Simulation summary

Ca3Ga2Si (space group Pnma) was studied in r2SCAN meta-GGA, where its average partial charge on calcium by Bader partitioning equals 1.33 e, its average partial charge on gallium by Bader partitioning equals -1.36 e and its average partial charge on silicon by Bader partitioning equals -1.28 e.
Within r2SCAN meta-GGA, SrMgPt2Sn (space group I-4m2) is found to have a Sr-site V_zz of 7.24 ×10²¹ V/m², a Sr quadrupolar asymmetry parameter η_Q of 0.00, a Sr quadrupolar coupling constant C_Q (absolute value) of 53.4 MHz, a position of the highest-frequency peak in the strontium NQR spectrum of 8.90 MHz, a Mg-site V_zz of 0.50 ×10²¹ V/m² and a Mg quadrupolar asymmetry parameter η_Q of 0.00.
Within HSE06 hybrid DFT, Fe3O2F4 (space group C2/m) is found to have a calculated minimum direct band gap of 1.39 eV.
ScMgNi2 (space group P4/mmm) was studied in r2SCAN meta-GGA, where its L* value equals 72, its redness (a*) equals 8, its b* value equals 2 and its C*_ab equals 8.
La2ScInO (space group P4/mmm) was studied in r2SCAN meta-GGA, where its V/N equals 24 Å³ per atom.
Within r²SCAN+rVV10, C16H8BrClF3NO (space group P-1) is found to have an electron density-of-states effective mass of 9.7 m₀, an effective density of states for electrons at T = 300 K of 7.6e+20 cm⁻³, an energy separation to the next conduction band of 0.00 eV, an effective mass of a hole (m*_h) of 3.8 m₀, a m_dh* of 4.1 m₀ and a valence-band effective DOS at 300 K of 2.1e+20 cm⁻³.
Within r²SCAN+rVV10, C6H12O2 (space group P-1) is found to have a calculated minimum direct band gap of 5.80 eV.
Sc4Pt5 (space group P63/mcm) was studied in r2SCAN meta-GGA, where its formation energy from the elements equals -1.2 eV/atom.
Within r2SCAN meta-GGA, BaAg(CO3)2 (space group C2/c) is found to have a hole effective mass perpendicular to the bc plane of 1.7 m₀, a hole effective mass along [010] of 16 m₀ and a m_h* along c of 18 m₀.
C4H4N6O4 (space group P21/c) was studied in r²SCAN+rVV10, where its electron effective mass at 7° from the a axis equals 2.2 m₀, its electron effective mass along the b axis equals 3.6 m₀ and its electron effective mass in a direction tilted 7 degrees from the perpendicular to the ab plane equals 5.4 m₀.
Within r²SCAN+rVV10, GaTe (space group C2/m) is found to have a Ga-site V_zz of -8.00 ×10²¹ V/m², a Ga quadrupolar asymmetry parameter η_Q of 0.10, a Ga quadrupolar coupling constant C_Q (absolute value) of 33.1 MHz, a position of the highest-frequency peak in the gallium NQR spectrum of 16.6 MHz, a Te-site V_zz of -8.61 ×10²¹ V/m² and a Te quadrupolar asymmetry parameter η_Q of 0.86.
Within r2SCAN meta-GGA, PtAu2Zn6 (space group Fmmm) is found to have an imaginary part of the interband dielectric function at 0.5 eV of 104, an imaginary part of the interband dielectric function at 0.75 eV of 58, an imaginary part of the interband dielectric function at 1 eV of 29, an imaginary part of the interband dielectric function at 1.25 eV of 24, an imaginary part of the interband dielectric function at 1.5 eV of 22 and an imaginary part of the interband dielectric function at 2 eV of 14.